GW (G0W0@PBE) gives Na3LiS4 in P-6m2, #187 a calculated smallest direct gap of 2.794 eV.
DFT-PBE predicts that RhCo in P-6m2, #187 has a net magnetic moment of 1.24 μB per atom.
DFT-PBE gives Sn2Si5 in Imma, #74 (lattice fixed to that of Ge2Si5) a density of states within about 0.4 eV of the Fermi level of 0.133 states/eV per atom.
DFT (LDA) gives Mg3Zn2O5 in R-3m, #166 (under 8 GPa pressure) a volume of 9.0 Å³ per atom.
PET-OMat-S (machine-learned potential) predicts that RuNi2Si6 in P-3m1, #164 has a lowest optical phonon at the zone centre (negative if imaginary) of 65.52 cm⁻¹.
DFT-PBE predicts that Os in P63/mmc (+3% biaxial strain in the (11-20) plane) (remark: without LO-TO splitting) has a highest zone-center phonon frequency of 169 cm⁻¹.
DFT-PBE gives Ga5PAs4 in R3m, #160 (biaxially strained by -1% in the (0001) plane) a mean electron effective mass of 0.03 electron masses.
rev-vdW-DF2 predicts that NbW2ReS8 in Pmm2, #25 (-0.8% uniaxial deformation along [001]) has a lattice constant a of 3.186 Å, a lattice constant b of 12.40 Å, a lattice constant c of 5.468 Å, a density of 6.942 g/cm³, a mean distance to the nearest neighbour of 2.409 Å and a shortest distance from Re to its first shell of neighbours of 2.394 Å.
MACE-MPA-0 (machine-learned potential) predicts that Co4HfTaGe4 in Cmmm, #65 has a formation energy of -0.24 eV per atom.
hybrid DFT (HSE06) predicts that GeTiO4 in P63, #173 has a calculated band gap of 6.08 eV.
DFT (LDA) predicts that TaNbO5 in I4mm (remark: doubtful: it includes the strain energy of another functional's geometry) has a formation energy of -2.91 eV per atom.
DFT-PBE predicts that Cd2Zn3Se4Te in Imm2, #44 (biaxially strained by +3% in the (001) plane) has a longest distance from Cd to its first shell of neighbours of 2.825 Å and a strain normal to the (001) plane of -3.723 %.
MACE-MPA-0 (machine-learned potential) gives ZrWMo in Imma, #74 ((001) plane strained biaxially by +1%, remaining dimensions unchanged) an energy relative to the unstrained cell of 4.853 meV/atom and a mean in-plane stress, positive in tension of 4.094 GPa.
DFT (r2SCAN) predicts that Hf3Ti5N8 in P4mm (remark: doubtful: it includes the strain energy of another functional's geometry) has a formation energy of -1.96 eV per atom.
DFT (r2SCAN) predicts that Mn4NiO5 in Amm2, #38 has a net magnetic moment of 0.30 μB per atom.
DFT-PBE gives KHF2 in I4/mcm (+1.2% biaxial strain in the (110) plane) an energy relative to the unstrained cell of 0.736 meV/atom and a mean in-plane stress, positive in tension of 0.666 GPa.